Pb₅SnS₃Se₃ (P3m1, #156) by r2SCAN+rVV10+SOC (remark: doubtful: it includes the strain energy of another functional's geometry) -> ΔE_f -0.6 eV/atom
Bi2Si3O9 (P63/m) by mBEEF (remark: doubtful: it includes the strain energy of another functional's geometry) -> ΔE_f -2.5 eV/atom